Computed values

α-cristobalite SiO2(101) with 4.9 single silanols per nm², band of the rock of CH3 bonded to C (mixed with the rock of CH2 bonded to C and N; the highest in wavenumber of 3 such; one mode per cell) at the reacting site after the step O-H* + SiMe3(NEt2) → O-SiMe2(NEt2)* + CH4, 1.6 nm² cell / rev-vdW-DF2 (remark: not checked against measurements; the product may have lower forms) / integrated IR absorption intensity per cell, polarised along the surface normal: 0.8 km/mol